{"compound": "Ta-W compound Ta5W", "space_group": "C2/m", "method": "DFT (r2SCAN)", "resistivity times mean free path along worst axis [×10⁻¹⁶ Ω m²]": 9.24}
{"compound": "scandium indium antimonide (Sc5In2Sb)", "space_group": "I4/mcm", "method": "DFT (r2SCAN)", "resistivity times mean free path along worst axis [×10⁻¹⁶ Ω m²]": 32.9, "spin polarisation of current [%]": 23}
{"compound": "Mg-Cu-In compound MgCu5In2", "space_group": "P4/mmm", "method": "DFT (r2SCAN)", "resistivity times mean free path along worst axis [×10⁻¹⁶ Ω m²]": 10.8}
{"compound": "lanthanum iridium bismuth oxide (La3IrBiO)", "space_group": "P21/m", "method": "r2SCAN+rVV10", "resistivity times mean free path along worst axis [×10⁻¹⁶ Ω m²]": 68.0}